Formula  Symmetry  Functional  Remark  Highest Γ-point phonon frequency [cm-1]
TaCu  Pmmn, orthorhombic  PBEsol  without LO-TO splitting  208